Ti2IrSi2 in P4/mbm, (100) surface plane, t_film = 12.2 Å; HSE06; N(E) within ~0.2 eV of EF: 0.353 states/eV per atom
SrTeO4, (100)-oriented slab, t ≈ 8 Å, outermost O atoms replaced with Se; vdW-DF3-opt2; calculated Eg: 0.71 eV
SrWO4, (010)-oriented slab, approximately 12 Å thick, indexed in the ordered unit cell, with S on the outermost O sites; LDA; electron affinity χ: 4.66 eV
Ruddlesden–Popper Sr3Ti2O7 in I4/mmm, Hf substituting for Sr (9-fold site), 16.7% Hf; r2SCAN (remark: doubtful: a label or description may not fit the structure that was computed); average distance from the dopant site to its 9 nearest neighbors: 2.466 angstrom